Computed values

isolated palladium atom adsorbed on pristine monoclinic HfO₂(1̄11) by r2SCAN+rVV10 => nearest-neighbour distance to O at the saddle point for the most facile hop 2.05 Å, saddle-point height over the outermost atom of the clean surface, lowest-energy hopping path 1.39 Å, Bader charge at the transition state of the lowest-barrier hop 0.02 e, magnitude of the Hirshfeld atomic spin population N↑ − N↓ of the adatom at the easiest hop's saddle point 0.00 μ_B
Au adatom on clean wz-ZnO(101̄0), single-adatom limit by r2SCAN+rVV10 => d_min(adatom–O) at the lowest-energy adsorption site 2.19 Å, height above the topmost atom of the clean surface at the most stable adsorption site 1.65 Å, net Bader charge at the lowest-energy adsorption site -0.04 e, abs(ms) of the adatom from Hirshfeld partitioning, lowest-energy adsorption site 0.63 μ_B